With DFT-r2SCAN, we obtain for an In atom (bonded to 6 O; 2.82 Å from the defect) at interstitial H (charge -1; as a hydroxyl; nearest metals In at 2.7 Å, In at 2.8 Å, In at 2.8 Å, Ga at 2.8 Å and Ga at 2.9 Å) in amorphous InGaZnO4 of low density (4.75 g/cm³) (remark: not checked against measurements; a learned potential made the glass; it may ionize in a larger cell; metals trap two of the electrons, and in HSE06 such forms are almost never as stable as charge +1; includes a lasting rearrangement of the glass; without the cell's charged background, about 0.2 eV higher per unit of positive charge; with the core hole its sign may differ) an initial-state In 1s core-level binding energy shift relative to the In average in the defect-free film of -0.28 eV and an initial-state In 1s core-level binding energy shift relative to the same atom in the defect-free structure of 0.31 eV.